DFT results

r2SCAN + Landauer transport predicts that fluorite CoSi2 Σ11 (113)[1-10] STGB containing Zn substituted for Co (1.07 solute atoms per nm²) (remark: this method missed its lab check on pure metals' clean boundaries; may not be converged) has an excess specific resistance relative to the clean boundary of 0.42 fΩ m², a resistance-area product of 2.40 fΩ m², a mean reflection coefficient for electrons of 65.8 % and a Landauer G/A of 0.2740 ×10¹⁵ S/m².
r2SCAN + Landauer transport gives interstitial N at the (211) twin boundary in θ-CuAl2 (1.36 solute atoms per nm²) (remark: this method missed its lab check on pure metals' clean boundaries; may include another fault beside the boundary; may not be converged) an excess specific resistance relative to the clean boundary of 0.054 fΩ m², a resistance-area product of 0.968 fΩ m², a mean reflection coefficient for electrons of 48.0 % and a Landauer G/A of 0.4956 ×10¹⁵ S/m².